At the HSE06-D3(BJ)//r2SCAN+rVV10 with a CCSD(T) cluster correction level, the reaction O-AlMe(OH)* + H2O → O-Al(OH)2* + CH4 (co-reactant's ligand exchange; following O-H* + AlMe3 → O-AlMe2* + CH4 and then O-AlMe2* + H2O → O-AlMe(OH)* + CH4; the grafted Al is bonded to one O and one OH of the surface) on (101)-oriented alpha-cristobalite SiO2 with a silanol number of 4.9 OH/nm2 (all single silanols) (1.63 nm² cell) (remark: not checked against measurements) shows an E_rxn (non-interacting reactants to non-interacting products) of -1.39 eV, a ΔE_rxn from separated reactants to products still adsorbed on the surface of -1.55 eV and an energy change on desorption of the product molecule (adsorbed → gas) of 0.16 eV.
According to optB88-vdW//rev-vdW-DF2, the reaction Ti(N(CH3)2)3(Cp)* → Ti(N(CH3)2)2(Cp)* + N(CH3)2* on Si-terminated C54-TiSi2(111) precovered with 8.8 Cl per nm² (1.82 nm² cell) (remark: the same calculation in rev-vdW-DF2 missed its lab check on clean surfaces' barriers; the surface itself rearranges; the layer rearranges into a lower form than its reference; an adsorbed state may be short-lived; counts from the reactant's rearranged layer; the top may be too high, as its layer is in a higher form than the reactant's; may include a further rebuilding of the surface) has a barrier height from the adsorbed reactant to the transition state of 0.99 eV.
According to one-shot HSE06 on r2SCAN+rVV10 orbitals and geometries, a freestanding ZrO2 membrane with (111) faces and 6 cation layers, derived from the monoclinic P21/c polymorph (bare, doped with 2 Gd for Zr and 1 O vacancy per 49 Å² cell, dopants in the second cation layer) (remark: not checked against measurements; the k-mesh can miss a band edge; 4f levels left out) has an ionization energy of the surface near the dopants of 7.13 eV, an IE (face away from the dopants) of 7.86 eV, a depth of the conduction band minimum below the vacuum level of the face near the dopants of 2.19 eV, an electron affinity of the far surface of 2.92 eV and a calculated bandgap (counting any surface states) of 4.94 eV.
At the r2SCAN meta-GGA level, interstitially incorporated In in amorphous W2C (relaxed from the largest voids, mean over sites) (remark: a learned potential made the glass) shows a q_Bader(In) at the lowest-barrier saddle point of 0.32 e, a volume enclosed by the zero-flux surfaces around In at the lowest-barrier hop's saddle point of 15.8 Å3, a local magnetic moment of In at the transition state of the lowest-barrier jump of 0 Bohr magnetons and a nearest-neighbor distance of In at the saddle point of the lowest-barrier hop of 2.32 Å.
At the PBEsol ΔSCF on r2SCAN+rVV10 geometries level, a surface Hf atom (bonded to 6 O, and to F of the adsorbate; 1.5 Å below the adsorbate-free surface's top heavy atom) beside reacted SF4 (split into F3S (on O) and F (on Hf)) on monoclinic HfO2(-111) hydroxylated to 2.3 bridged and 2.3 terminal OH groups/nm² (coverage 0.76 per nm²) (remark: its lab check passed, but had no case like this; other products may be lower; less sure for a transition metal in a compound) shows a hafnium 4f7/2 core-electron binding energy shift (ΔCEBE) from the same level in the substrate of 0.05 eV.
At the DFT (PBEsol) level, an adsorbed Mo monomer on clean ZrO2(-111) (monoclinic phase) (unreacted with the surface) (remark: the same calculation in r2SCAN+rVV10 missed its lab check; rests on an intact structure that is metastable against reacting with the surface) shows an energy released on adsorbing a free atom from vacuum (positive if exothermic) of 2.15 eV.
According to harmonic transition-state theory on rev-vdW-DF2, the reaction SiH3N(CH3)2* → N(CH3)2* + SiH3* on Si-terminated CoSi2(111) precovered with 3.4 (EtCp) per nm² (1.49 nm² cell) (remark: this method missed its lab check on clean surfaces' barriers; the layer has a lower arrangement that the search missed; may be too fast, as any rise to the separated fragments isn't counted) has a base-10 logarithm of the forward reaction rate constant in s⁻¹ at 200 °C of -6.5, a base-10 logarithm of the forward reaction rate constant in s⁻¹ at 300 °C of -3.7, a base-10 logarithm of the forward reaction rate constant in s⁻¹ at 400 °C of -1.8 and a log10(reaction probability per collision from the gas) at 300 °C, site blocking by the layer ignored of -16.8.
According to B3LYP-D4/C-PCM with no outer waters, aqueous [Ba(HO2)(H2O)8]⁺ (capped square antiprismatic, singlet, ligand bound by 1 OH, protonated at coordinated O; ligand, in any protonation state: peroxide) has a highest harmonic vibrational frequency of 3851 cm^-1.
According to HSE06 ΔSCF, a Si atom (bonded to 1 O at 1.66 Å and 3 Si at 2.32 to 2.35 Å; 4.3 Å from the defect's centre; 1.1 Å into the Si from the interface) at interstitial H (charge -1; 2.6 Å into the Si from the interface) in a stack of Si(110)–SiO2 interface (remark: atoms' shifts narrowly missed their lab check; one small model of the interface; the frozen core made Si's shifts 12% too large in test molecules) has a Si 2p BE shift vs. the same atom without the defect of -0.47 eV.
At the r2SCAN+rVV10 level, a C atom (in a molecule with no bond to the surface; bonded to 3 H and N; one of 10 alike) of intact adsorbed Ta(NMe2)5 on β-Si3N4(0001) (6.0 NH2/nm², 6.0 NH/nm²) (coverage 0.67 per nm²) shows a shortest C–H bond of 1.09 Å, a longest C–H bond of 1.10 Å, a r(C-N) of 1.45 Å and a vertical distance above the highest heavy atom of the adsorbate-free surface of 7.5 Å.
At the r2SCAN meta-GGA level, the recoil ejection of H from the surface of pristine W(110) after an uptake of 14.2 H atoms nm⁻² (kick along the outward normal to the H atom, which has 3 H-W bonds to the surface and is outermost, 0.85 nm² cell at 0 K) shows a ⟨d(H-W)⟩ to the surface before the kick of 1.99 Å, a net atomic charge from Bader analysis of the H atom about to be kicked of -0.41 e and an average Bader charge on the bonded W neighbours prior to recoil of 0.35 e.
According to HISS, C on O's site next to a vacancy of O in β-Ga2O3 in C2/m (on the O site with 4 Ga neighbours at a mean 2.01 Å and the O site with 3 Ga neighbours at a mean 1.87 Å, net spin 1 μB at charge -1 and 0 μB at charge -2, in a metastable form at charge -1) (remark: one charge is never the lowest (negative U); the host also self-traps holes; from an extrapolated curve; such barriers missed their lab check, and real ones can be far lower) has a classical barrier for hole capture at charge state -2 (configuration-coordinate diagram) of 2.23 eV.
At the RPBE on rescaled rev-vdW-DF2 geometries level, substitutional Zr on one Si site 1.9 Å below the Si-terminated PtSi(011) surface (axes b < a < c) (remark: the same calculation in rev-vdW-DF2 missed its lab check on pure metals) shows a reaction energy ΔE for host + Zr(s) → Zr-substituted host + Si(s) of 0.31 eV and an energy change on moving the impurity to this site from an equivalent site 5.1 Å below the surface of 0.02 eV.
At the HSE06 on r2SCAN geometries level, an O atom (bonded to 4 Zn; 3.27 Å from the defect) at interstitial H (charge -1; as a hydroxyl; nearest metals Zn at 2.4 Å, Zn at 2.9 Å, In at 2.9 Å, Zn at 2.9 Å and In at 3.0 Å) in amorphous In-Zn mixed oxide with a molar In-to-Zn ratio of 1:3 (remark: such values missed their lab check; a learned potential made the glass; it may ionize in a larger cell; metals trap two of the electrons, and in HSE06 such forms are almost never as stable as charge +1; includes a lasting rearrangement of the glass) shows a ¹⁷O QCC (C_Q) of 1.71 MHz.
At the rev-vdW-DF2 level, the reaction CH2NN* → CH2* + N2* on Pt(111) shows a breaking C-N bond distance at the TS of 2.02 Å, a transition-state imaginary-mode wavenumber with immobile slab atoms, sign dropped of 336 cm^-1, a q_ads(TS), net Bader charge of -0.04 e and a change in forward activation energy on including zero-point energy of -0.08 eV.
According to RPBE, diffusion of Mg along the (11-22)[1-100] symmetric tilt GB in hcp Ru (remark: the same calculation in r2SCAN missed its lab check) has a segregation energy from the energetically most favorable site in bulk ruthenium (negative if exothermic) of -0.46 eV.